Simulation summary

crystal  symmetry  theory  calculated density [g cm⁻³]  energy above the convex hull of competing phases [meV per atom]  atomization energy per atom [eV/atom]  total DOS at the Fermi energy [per eV per atom]
TiCrAs  P-62m  r²SCAN  6.48  82  4.31  0.68